Simulation summary

## transfer of one hydrogen atom from (CH3)3CNH2* to the surface, leaving CH3C(CH2)(CH3)NH2*, on Ru(0001) initially covered with 1.9 EtCp groups/nm², supercell area of 1.59 nm²
r2SCAN+rVV10//rev-vdW-DF2 results
remark: the same calculation in rev-vdW-DF2 missed its lab check on clean surfaces' barriers
reaction barrier measured from the adsorbed reactant: 0.69 eV

## reaction tmeda* → CH3N(CH3)CH2CHN(CH3)CH3* + H* on Ni(111), tmeda: tetramethylethylenediamine
RPBE//rev-vdW-DF2 results
remark: the reactant is unbound in this method, so this means little
reaction barrier measured from the adsorbed reactant: 0.51 eV

## dissociation of adsorbed AlH3 into AlH2* and H* on Al-terminated θ-CuAl2(001)
r2SCAN+rVV10//rev-vdW-DF2 results
remark: the same calculation in rev-vdW-DF2 missed its lab check; the saddle is mainly another motion than the bond's breaking
reaction barrier measured from the adsorbed reactant: 0.46 eV
transition-state energy referenced to the vapour-phase reactant: -1.77 eV

## cyclo[CH(SiI3)CHCHCHCH](ads) → cyclo[CH(SiI2)CHCHCHCH](ads) + I(ads) on the mixed Ru/Si-terminated (110) surface of CsCl-structured RuSi
RPBE//rev-vdW-DF2 results
reaction barrier measured from the adsorbed reactant: 0.83 eV
transition-state energy referenced to the vapour-phase reactant: 0.87 eV

## reaction Ti(CH3C(CH2)CH3)(N(CH3)2)2Cl* → Ti(N(CH3)2)2Cl* + CH3C(CH2)CH3* on Al-terminated Al3Ti(110)
r2SCAN+rVV10//rev-vdW-DF2 results
remark: the same calculation in rev-vdW-DF2 missed its lab check; may include the slab's own magnetism
reaction barrier measured from the adsorbed reactant: 0.46 eV

## SiF2CH3(ads) → CH3(ads) + SiF2(ads) on Mo5Si3(110) with Si termination
optB88-vdW//rev-vdW-DF2 results
remark: the same calculation in rev-vdW-DF2 missed its lab check
reaction barrier measured from the adsorbed reactant: 1.19 eV

## SiCHCH2* dissociation to CH2CH* + Si* at the (111) surface of copper
optB88-vdW//rev-vdW-DF2 results
remark: the same calculation in rev-vdW-DF2 missed its lab check; the saddle has no imaginary mode on a rigid slab
reaction barrier measured from the adsorbed reactant: 0.97 eV

## the reaction BBB* → B2* + B* on Mo(110)
rev-vdW-DF2 results
remark: this method missed its lab check; a much lower path may exist
reaction barrier measured from the adsorbed reactant: 1.25 eV

## the reaction cyclo[CCCH2CH2CHCHCHCH2]* → cyclo[CCCH2CH2CCHCHCH2]* + H* on Rh(211)
r2SCAN+rVV10//rev-vdW-DF2 results
remark: the same calculation in rev-vdW-DF2 missed its lab check; the slab's lower magnetic state isn't used
reaction barrier measured from the adsorbed reactant: 0.84 eV

## the reaction CO* → C* + O* on Al/Ni-terminated NiAl(110) precovered with 4.3 CO per nm², 0.94 nm² cell
rev-vdW-DF2 results
remark: this method missed its lab check on clean surfaces' barriers
reaction barrier measured from the adsorbed reactant: 1.63 eV
reverse E_a relative to isolated adsorbed products: 2.03 eV
transition-state energy referenced to the vapour-phase reactant: 0.38 eV
change in transition-state energy from the clean surface, with both energies relative to the gas: 0.11 eV

## the reaction CHCHCHCHC* → CCHCHCHC* + H* on Ni/Si-terminated NiSi(010) (axes b < a < c)
optB88-vdW//rev-vdW-DF2 results
remark: the same calculation in rev-vdW-DF2 missed its lab check; the surface itself rearranges
reaction barrier measured from the adsorbed reactant: 1.38 eV

## dissociation of adsorbed P2 into 2 adsorbed P atoms on Al/Co-terminated CoAl(110)
RPBE//rev-vdW-DF2 results
remark: the saddle has no imaginary mode on a rigid slab
reaction barrier measured from the adsorbed reactant: 0.25 eV

## reaction Al(CH2CHCH2)(N(CH3)2)2* → Al(N(CH3)2)2* + CH2CHCH2* on Al/Ir-terminated IrAl(110)
optB88-vdW//rev-vdW-DF2 results
remark: the same calculation in rev-vdW-DF2 missed its lab check
reaction barrier measured from the adsorbed reactant: 0.84 eV
transition-state energy referenced to the vapour-phase reactant: -2.83 eV

## the reaction SiH3CH3* → SiH2CH3* + H* on Si-terminated CoSi2(111)
r2SCAN+rVV10//rev-vdW-DF2 results
remark: the same calculation in rev-vdW-DF2 missed its lab check
reaction barrier measured from the adsorbed reactant: 0.24 eV
transition-state energy referenced to the vapour-phase reactant: -0.04 eV

## the reaction CH3Br* → CH3* + Br* on Si-terminated TiSi(210) (axes b < c < a)
r2SCAN+rVV10//rev-vdW-DF2 results
remark: the same calculation in rev-vdW-DF2 missed its lab check
reaction barrier measured from the adsorbed reactant: 0.88 eV
transition-state energy referenced to the vapour-phase reactant: 0.04 eV

## CH* dissociation to C* and H* on TaSi2(10-12) terminated by Si
rev-vdW-DF2 results
remark: this method missed its lab check; the surface itself rearranges
reaction barrier measured from the adsorbed reactant: 1.45 eV